* rhombohedral Al2NP (R3m, no. 160), (0001) plane strained biaxially by +1.5%: LDA lowest zone-center optical phonon frequency (negative if imaginary) 150.7 cm^-1
* SnWO5 (Pm): GGA-PBEsol a-axis lattice constant 3.793 angstrom, b 3.767 angstrom, lattice parameter c 6.724 angstrom, mass per unit volume 6.683 g/cc, mean nearest-neighbor separation 1.887 angstrom, conventional unit cell angle β 98.36 °
* zincblende iron mononitride, (001) plane strained biaxially by +1.5%: GGA-PBE mass per unit volume 6.060 g/cc, mean nearest-neighbor separation 1.839 angstrom, distance from iron to the closest atom in its first coordination shell 1.839 angstrom, longest Fe bond length in the first coordination shell 1.839 angstrom, (001) out-of-plane strain -2.052 %
* rhombohedral CsKH6SnO6 (R3, no. 146): HSE06@PBE calculated smallest direct gap 5.527 eV
* orthorhombic InB3N4 (Imm2, no. 44): r2SCAN+D3(BJ) (remark: doubtful: the gap is so narrow that the bands may be inverted) directionally averaged hole effective mass (harmonic mean) 0.556 mₑ
* monoclinic Ag3Cu3AlSn (Pm, no. 6), (001) plane strained biaxially by +2.4%: GGA-PBE density of electronic states g(E) within roughly 0.2 eV on either side of the Fermi level 0.286 states/eV per atom
* Al3As2P (P3m1): GGA-PBE directionally averaged hole effective mass (harmonic mean) 0.272 mₑ, modulus of rigidity (Hill average) 42.11 GPa, isotropic Young's modulus in the Voigt–Reuss–Hill (VRH) scheme 105.8 GPa, single-crystal elastic constant C11 136.0 GPa, single-crystal elastic constant C12 44.33 GPa
* rhombohedral AgCu2Al (R3m, no. 160): rSCAN (remark: doubtful: it includes the strain energy of another functional's geometry) formation enthalpy -0.06 eV/atom
* rhombohedral ZrSi2N4 (R3m, no. 160): GGA-PBE (remark: doubtful: it includes the strain energy of another functional's geometry) formation enthalpy -0.87 eV/atom
* hexagonal CoAl (cobalt monoaluminide) (P6_3/mmc, no. 194), in the CoCu lattice: LAK (remark: doubtful) net magnetization 0.68 Bohr magnetons per atom
* W2Se3Te, 2D form, +1.5% in-plane uniaxial strain perpendicular to the shortest lattice vector: GGA-PBEsol calculated smallest direct gap 1.323 eV
* monoclinic AgCrSi2O6 (C2/c, no. 15): PBE+U formation enthalpy -2.54 eV/atom
* rhombohedral Li2HCl (R-3m, no. 166), uniaxially strained by +3% along [1-100], zero transverse strain: MACE-MPA-0 (machine-learned potential) strain energy 2.532 meV per atom, uniaxial stress (tension positive) 1.944 GPa
* In4AlAsSb4 (R3m): PET-OMAD-S (machine-learned potential) average volume per atom 32.2 Å³/atom
* orthorhombic Li3SbTe4 (Pmm2, no. 25): r²SCAN calculated energy gap 0.00 eV
* trigonal TiNbN2 (P3m1, no. 156): GGA-PBE (remark: doubtful: it includes the strain energy of another functional's geometry) formation enthalpy -1.04 eV/atom